Simulation summary

With r2SCAN, we obtain for HfN in Fm-3m (in tension along [110], other stresses relaxed) (remark: past the first instability in r2SCAN) a transverse strain perpendicular to the loading direction and to [001] at 35% tensile strain of -5.9 %, a transverse strain perpendicular to the loading direction and to [001] at 37.5% tensile strain of -5.6 %, a transverse strain perpendicular to the loading direction and to [001] at 40% tensile strain of -5.4 %, a transverse strain perpendicular to the loading direction and to [001] at 42.5% tensile strain of -5.1 % and a transverse strain perpendicular to the loading direction and to [001] at 45% tensile strain of -4.8 %.
Calculations on Mo3Si in Pm-3n, cubic (Cr3Si-type phase, stretched in the [100] direction under uniaxial stress conditions) with r2SCAN yield a transverse strain perpendicular to the loading direction and to [010] at 1% tensile strain of -0.2 %, a transverse strain perpendicular to the loading direction and to [010] at 2.5% tensile strain of -0.6 %, a transverse strain perpendicular to the loading direction and to [010] at 5% tensile strain of -1.1 %, a transverse strain perpendicular to the loading direction and to [010] at 7.5% tensile strain of -1.5 %, a transverse strain perpendicular to the loading direction and to [010] at 10% tensile strain of -2.0 % and a transverse strain perpendicular to the loading direction and to [010] at 12.5% tensile strain of -2.4 %.
Calculations on SiO2 in P41212, tetragonal (low-cristobalite structure, pulled along [100], all other stress components zero) with r2SCAN yield a transverse strain perpendicular to the loading direction and to [010] at 1% tensile strain of 0.2 %, a transverse strain perpendicular to the loading direction and to [010] at 2.5% tensile strain of 0.5 %, a transverse strain perpendicular to the loading direction and to [010] at 5% tensile strain of 1.0 %, a transverse strain perpendicular to the loading direction and to [010] at 6.2% tensile strain of 1.2 %, a transverse strain perpendicular to the loading direction and to [010] at 6.9% tensile strain of 1.4 % and a transverse strain perpendicular to the loading direction and to [010] at 7.5% tensile strain of 1.5 %.
With r2SCAN, we obtain for TiAl in P4/mmm (L10 structure, in compression along [110], other stresses relaxed) (remark: past the first instability in r2SCAN) a transverse strain perpendicular to the loading direction and to [001] at 14% compressive strain of 1.1 %, a transverse strain perpendicular to the loading direction and to [001] at 16% compressive strain of 1.3 %, a transverse strain perpendicular to the loading direction and to [001] at 18% compressive strain of 1.6 %, a transverse strain perpendicular to the loading direction and to [001] at 20% compressive strain of 1.7 %, a transverse strain perpendicular to the loading direction and to [001] at 22% compressive strain of 2.0 % and a transverse strain perpendicular to the loading direction and to [001] at 24% compressive strain of 2.5 %.